{"compound": "a-InGaZnO4 (6.9 OH/nm²)", "system": "surface O atom (bonded to H and Ga, and to Si of the adsorbate; donating an H bond to O; 0.3 Å above the adsorbate-free surface's top heavy atom) beside intact adsorbed SiMe3Cl, surface coverage 0.86 nm⁻²", "method": "r²SCAN ΔSCF on r²SCAN+rVV10 geometries", "remark": "its lab check passed, but had no case like this; one small patch, and a learned potential made the glass; the surface is metastable, as it has a lower form; partly dissociated, with a bond stretched by over 18%; at best metastable, as a reacted form is lower", "core-level O 1s binding energy (from the vacuum level of the adsorbate-free surface, calibrated to one measured line) [eV]": 537.46, "core-level O 1s binding-energy shift (relative to the substrate's own line) [eV]": 2.91, "initial-state part of the O 1s shift (relative to the substrate's own line) [eV]": 1.59, "final-state (screening) part of the O 1s shift (relative to the substrate's own line) [eV]": 1.32}
{"compound": "the reaction HI* → H* + I* on Mo(110) precovered with 10.7 O per nm²", "system": "1.12 nm² cell", "method": "RPBE//rev-vdW-DF2", "remark": "the layer has a lower arrangement that the search missed; the saddle is mainly another motion than the bond's breaking", "activation barrier from the adsorbed reactant [eV]": 0.44}
{"compound": "Ir", "space_group": "Fm-3m", "system": "randomly placed interstitial B atoms, 2.9 per 100 lattice sites", "method": "r²SCAN on PBEsol geometries", "density of states at the Fermi level [states/(eV atom)]": 0.85}
{"compound": "self-localized holes in the peroxide configuration (q = +2) in an amorphous In-Ga-O network with 1 In to every 2 Ga", "system": "on atoms within a few Å of an O site at the VBM, initial O–Ga bond lengths 1.84, 1.87 and 1.89 Å, E_F at the CBM, relative to the pristine film", "method": "DD-PBE0", "remark": "a learned potential made the glass; not checked against measurements, and a related check on crystals missed; one site in one model", "formation energy (charge +2) [eV]": 4.87}
{"compound": "Ga-doped layered hexagonal AlN (16.7% of cation sites, layers held flat)", "system": "no applied stress, one SQS realization with cell contents Al40Ga8N48", "method": "r²SCAN+rVV10", "effective coordination number of Al": 4.6, "mean bond length of Al [Å]": 1.944, "effective coordination number of Ga": 4.5, "mean bond length of Ga [Å]": 1.983, "effective coordination number of N": 4.6, "mean bond length of N [Å]": 1.950}
{"compound": "Ru2Si", "space_group": "No. 62", "system": "isolated [010] nanowire with a diameter of 0.45 nm, made, 5 atoms/cell, cell formula Ru3Si2, 300 K, I ∥ wire axis", "method": "PBEsol on rescaled r²SCAN geometries", "remark": "not checked against measurements", "ballistic conductance [G₀]": 2.04, "ballistic conductance per cross-sectional area [×10¹⁵ S/m²]": 0.984, "ratio to the bulk's ballistic conductance per area": 1.31, "ratio to the bulk's conductivity (at the same constant relaxation time)": 1.96, "share of the ballistic conductance in the majority spin channel [%]": 43}
{"compound": "BuSH adsorbed on bare Ru(0001)", "system": "not dissociated, surface concentration 0.99E14 cm-2", "method": "r²SCAN+rVV10", "remark": "this method missed its lab check; at best metastable, as a reacted form is lower in r2SCAN+rVV10", "adsorption energy (negative if bound) [eV]": -2.09}
{"compound": "amorphous multicomponent oxide with In, Ga and Zn cations in a mole ratio of 1:1:2", "system": "O atom (bonded to 2 In, 1 Ga and 1 Zn; 3.27 Å from the defect) at an O vacancy holding one H (charge +1; as H on metal; the missing O was bonded to 2 In and 2 Zn; nearest metals In at 1.9 Å, Zn at 2.5 Å, In at 2.6 Å, Zn at 3.0 Å and Zn at 3.4 Å)", "method": "r²SCAN", "remark": "not checked against measurements; a learned potential made the glass; without the cell's charged background, about 0.2 eV higher per unit of positive charge; with the core hole its sign may differ", "initial-state O 1s binding-energy shift (relative to its element's mean in the defect-free film) [eV]": 0.26, "initial-state O 1s binding-energy shift (relative to the same atom without the defect) [eV]": 0.07}
{"compound": "electron-induced loss of a singly charged oxygen cation from gas-phase POF2 leaving neutral PF2 and 2 free electrons", "method": "ωB97M-V//ωB97X-D3(BJ)", "remark": "not checked against measurements", "thermochemical threshold energy at 0 K [eV]": 18.83}
{"compound": "atomic S adsorbed on α-cristobalite SiO2(101) with 2.4 OSiMe3 and 2.4 OH per nm²", "system": "coverage of 0.61 nm⁻²", "method": "r²SCAN+rVV10", "remark": "distant slab atoms move, so it may depend on the cell's size; one of several forms of this termination; at best metastable, as a reacted form is lower in r2SCAN+rVV10", "net Bader charge on the adsorbate [e]": -0.13, "vacuum level shift on adsorption [eV]": -0.06, "magnitude of the adsorbate's Hirshfeld spin moment [μB]": 0.00}
{"compound": "amorphous In-Ga-Zn oxide (In:Ga:Zn = 3:1:2)", "system": "O atom (neighbours Zn at 1.96 Å (which has 4 O), Zn at 1.97 Å (4 O), In at 2.21 Å (6 O), Zn at 2.27 Å (5 O); 2.59 Å from the defect) at interstitial H (charge -1; as H on metal; nearest metals Ga at 1.6 Å, Zn at 2.1 Å, In at 3.1 Å, Zn at 3.2 Å and In at 3.3 Å)", "method": "r²SCAN ΔSCF", "remark": "not checked against measurements; a learned potential made the glass; usually not the lowest form at this charge; includes a lasting rearrangement of the glass; without the cell's charged background, about 0.2 eV higher per unit of positive charge", "core-level O 1s binding-energy shift (relative to its element's mean in the defect-free film) [eV]": -0.64}
{"compound": "rock-salt polymorph of MgO", "system": "epitaxial (111) film, +1% in-plane biaxial strain, R-3m symmetry, axes a_pc ≤ b_pc ≤ c_pc", "method": "r²SCAN+rVV10", "remark": "not checked against measurements", "lattice constant a [Å]": 4.210, "lattice constant b [Å]": 4.210, "lattice constant c [Å]": 4.210, "volume per formula unit [Å³]": 18.65, "largest deviation of a cell angle from 90° [degrees]": 0.5}
{"compound": "c-boron monoarsenide", "system": "substitutional Cl on the As site (Cl_{As}), charge q = 0, 2S = 2", "method": "r²SCAN + T-matrix and Boltzmann transport", "remark": "this method missed its lab check; leaves out scattering by the defect's spin or reorientation", "threshold defect concentration (lowering the lattice thermal conductivity at 300 K by 10%) [cm⁻³]": 4.9e+17, "threshold defect concentration (lowering the lattice thermal conductivity at 300 K by 50%) [cm⁻³]": 5e+18}
{"compound": "gas-phase DEA channel CH2FCHF + e⁻ → CH2F⁻ + CHF", "system": "parent molecule: 1,2-difluoroethyl radical", "method": "PBE0-D3(BJ)//ωB97X-D3(BJ)", "remark": "not checked against measurements", "thermochemical threshold energy at 0 K [eV]": 4.00}
{"compound": "a-Si3N4 with 4.3 NH2/nm² and 4.3 NH/nm²", "system": "reaction BuNH2 → C4H11N* (in which the surface's N-Si bond parts; BuNH2 = butylamine), 1.16 nm² of surface per supercell", "method": "r²SCAN+rVV10", "remark": "not checked against measurements; its edge-sharing tetrahedra may be unusually reactive; one patch of a glass that a learned potential made; other bonds change too; the slab has a lower form", "reaction energy (from the separated reactants to the adsorbed products, with the surface annealed) [eV]": -1.50}
{"compound": "GaMe3 adsorbed on Ge(100)-(2×1), with one OH and one H on each dimer, and every OH on the same side of the row", "system": "coverage 0.78 per nm², reacted: split into GaC2H7O (with OH from the surface, on O) and CH3 (on Ge), 1 Ga-C bond opened", "method": "HSE06-D3//r²SCAN+rVV10", "remark": "not checked against measurements; other products may be lower", "reactive adsorption energy from the gas (negative if exothermic) [eV]": -1.70}